DFT results

Formula & Symmetry & Functional & ΔHf [eV/atom] \\
\hline
Rb3AuSn4 & Pmmn & r2SCAN+rVV10 & -0.39 \\
CuS2 & Pa-3 & r2SCAN meta-GGA & -0.18 \\